DFT (PBEsol) gives Li4AgAu3Se4 (C2/m) a mean distance from the Se site to its 6 nearest neighbours of 2.538 Å.
r2SCAN meta-GGA gives Ba$_{2}$SrCaSe$_{4}$ (P2/m) a mean distance from the Se site to its 6 nearest neighbours of 3.193 Å.